| formula | space group | method | remark | magnetic moment [Bohr magnetons per atom] |
|---|---|---|---|---|
| LiHF₂ | Pnnm | HSE | - | 0.00 |
| CsRhSeS | R3m | r2SCAN+rVV10 | - | 0.00 |
| NdPd₂As₂ | I4/mmm | r2SCAN+rVV10 | 4f moments left out | 0.00 |
| MoTc₄ | P-3m1 | r2SCAN+rVV10 | - | 0.00 |
| Sn₃O₄ | C2/c | r²SCAN | - | 0.00 |
| Y3Sc3ReTe2 | P-62m | GGA-PBE | - | 0.00 |
| RbAgCd₃Te₄ | Cm | r2SCAN+rVV10 | - | 0.00 |
| KLa₂CuS₄ | Cmcm | r²SCAN | - | 0.00 |
| CoBeAl | P4/nmm | r²SCAN | - | 0.00 |
| CaRuRhP₂ | P4/nmm | r²SCAN | the magnetic order is undecided | 0.08 |
| KIrAs | P4/nmm | r²SCAN | - | 0.00 |
| GeBrF | Aem2 | r2SCAN+D4 | - | 0.00 |
| La₂C₂Cl | C2/m | r²SCAN | - | 0.00 |
| V₈Al₃B₆ | Cmmm | r²SCAN | - | 0.00 |
| MnHfN2 | I41/amd | r²SCAN | - | 1.12 |
| Na₂TiMoO₆ | R3 | HSE | - | 0.00 |